Relaxed structures from a DFT study of the aqueous cleavage of the In-N bond of In(NH2)2(NH3)-NHIn(NH2)2(NH3) (a cluster model of InN) by OH⁻; 3 further explicit waters, hydrolysis

They can include metastable forms and fragments. Learned potentials proposed many of the starting structures.

The reactants' complex (22 H, 2 In, 7 N and 4 O atoms, charge -1, singlet), relaxed in B3LYP-D4 in a continuum of water:
35
pbc="F F F"
N 1.806 0.836 -2.134
In 1.947 0.703 0.274
N 0.86 2.552 0.305
N 2.04 0.387 2.444
N 0.725 -1.127 0.031
In -1.463 -0.964 0.557
N -1.565 1.057 -0.537
N -0.889 0.154 2.523
N -1.964 -1.912 -1.53
O -1.509 -2.879 1.578
O -3.569 -0.694 0.996
O -0.814 0.114 -3.162
O 4.047 0.577 -0.175
H 2.47 0.19 -2.566
H 2.062 1.771 -2.459
H 1.181 3.21 -0.409
H 0.965 3.038 1.2
H 2.556 1.135 2.916
H 0.153 0.246 2.622
H 2.545 -0.473 2.68
H 1.121 -1.851 0.636
H -2.474 1.513 -0.442
H -0.826 1.713 -0.202
H -1.286 1.096 2.55
H -1.244 -0.339 3.344
H -1.529 -2.826 -1.668
H -2.969 -2.034 -1.675
H -1.602 -1.261 -2.263
H 0.81 -1.497 -0.919
H 0.864 0.616 -2.524
H -3.881 -1.454 1.508
H -1.391 0.88 -1.546
H -1.03 0.373 -4.069
H -0.662 -3.329 1.449
H 4.513 0.477 0.668

The products' complex (22 H, 2 In, 7 N and 4 O atoms, charge -1, singlet), relaxed in B3LYP-D4 in a continuum of water:
35
pbc="F F F"
N 1.716 0.614 -2.455
In 2.084 0.329 -0.114
N 1.063 2.169 0.189
N 1.878 -0.03 2.232
N 1.595 -1.727 -0.38
In -2.197 -0.524 0.862
N -1.751 1.448 -0.291
N -1.07 0.116 2.552
N -1.25 -1.518 -0.9
O -2.596 -2.548 1.594
O -4.257 -0.089 0.546
O -1.132 0.444 -2.981
O 4.184 0.697 -0.165
H 2.203 -0.095 -3.008
H 2.047 1.522 -2.787
H 1.347 2.862 -0.508
H 1.303 2.574 1.098
H 2.307 0.703 2.8
H 0.848 -0.026 2.426
H 2.26 -0.921 2.556
H 2.052 -2.104 -1.214
H -2.418 2.196 -0.096
H -0.79 1.792 -0.062
H -1.201 1.119 2.71
H -1.405 -0.343 3.403
H -1.276 -0.901 -1.742
H -0.236 -1.707 -0.694
H -1.702 -2.405 -1.127
H 1.931 -2.292 0.403
H 0.699 0.547 -2.688
H -4.776 -0.836 0.879
H -1.756 1.261 -1.306
H -1.39 0.305 -3.903
H -2.965 -2.493 2.487
H 4.648 -0.14 -0.317

The products' complex (22 H, 2 In, 7 N and 4 O atoms, charge -1, singlet), relaxed in B3LYP-D4 in a continuum of water:
35
pbc="F F F"
N 1.784 -1.368 0.194
In 2.139 0.741 0.017
N 3.139 0.497 2.342
N 0.609 1.981 0.888
N 3.97 1.707 -0.523
In -2.502 -0.788 -0.421
N -0.93 -1.059 1.261
N -1.86 1.431 -0.55
N -0.805 -1.212 -1.955
O -2.88 -2.913 -0.187
O -3.8 -0.563 -2.147
O -3.987 -0.142 1.027
O 1.271 0.792 -2.033
H 1.82 -1.836 -0.715
H 3.954 -0.121 2.362
H 2.46 0.111 3.002
H 3.441 1.396 2.723
H 0.847 2.968 0.757
H 0.578 1.853 1.904
H -1.686 1.7 -1.52
H 4.755 1.37 0.039
H -1.202 -1.822 1.883
H 0.038 -1.258 0.904
H -2.605 2.042 -0.206
H -0.986 1.647 -0.001
H -0.334 -2.092 -1.736
H -1.197 -1.313 -2.894
H -0.073 -0.47 -1.995
H 4.221 1.505 -1.495
H 2.505 -1.817 0.763
H -4.683 -0.325 -1.832
H -0.869 -0.214 1.833
H -4.465 -0.925 1.335
H -3.566 -3.168 -0.821
H 0.9 1.67 -2.202

The reactants' complex (22 H, 2 In, 7 N and 4 O atoms, charge -1, singlet), relaxed in B3LYP-D4 in a continuum of water:
35
pbc="F F F"
N -2.635 -1.671 -2.307
In -0.706 -1.765 -0.809
N -1.933 -1.392 0.963
N 1.243 -1.947 0.493
N -0.423 0.433 -1.221
In 0.636 1.796 0.227
N 2.501 0.663 0.154
N 1.658 3.192 1.968
N -0.115 0.593 2.102
O 1.163 3.353 -1.252
O -1.184 2.958 0.612
O -0.944 -3.965 -0.748
O 0.535 -2.122 -2.584
H -3.325 -0.982 -2.001
H -2.365 -1.42 -3.261
H -2.821 -0.952 0.7
H -2.2 -2.269 1.42
H 2.268 3.906 1.562
H 1.842 -2.706 0.163
H 1.036 -2.14 1.475
H 0.054 0.514 -2.123
H 2.872 0.655 -0.801
H 1.794 -1.055 0.445
H 0.955 3.682 2.524
H 2.23 2.649 2.62
H -0.799 -0.146 1.802
H -0.585 1.2 2.776
H 0.648 0.132 2.601
H -1.349 0.836 -1.385
H -3.116 -2.572 -2.36
H -1.291 3.592 -0.111
H 3.234 1.108 0.714
H -1.555 -4.174 -0.026
H 2 3.091 -1.663
H 0.678 -3.075 -2.669
